DFT results

compound; space group; system; theory; remark; result
ordered Sn0.5Ge0.5S0.25Te0.75; #8; -1% (010) biaxial strain; PBE; -; "total energy per atom referenced to zero strain 1.333 meV per atom; average in-plane stress (σxx + σyy)/2 (tensile > 0) -0.704 GPa"
SeSnTeZn; #160; -; PBE; -; minimum optical phonon frequency ω_min at the Γ point (imaginary modes negative) 23.98 cm-1
CoTiF6; Fm-3m; -; r2SCAN; not the ground state; maximum spin magnetic moment on a single atom 2.661 μ_B
Ni3PtSeTe3; #156; -; PBE; doubtful: it includes the strain energy of another functional's geometry; ΔHf -0.16 eV/atom
ordered Cd0.5Zn0.5S; #156; -3% (11-20) biaxial strain; PET-OMAD-S (machine-learned potential); -; volume 21.3 Å³/atom
Ca2GaN4Ta; #99; -; revPBE; -; computed band gap 0.85 eV
As4GaSb3; #160; -; LDA; -; ΔHf 0.12 eV/atom
Cu2NiPt; #12; +3% (010) biaxial strain; EAM (force field); -; "total energy per atom referenced to zero strain 16.91 meV per atom; average in-plane stress (σxx + σyy)/2 (tensile > 0) 7.306 GPa"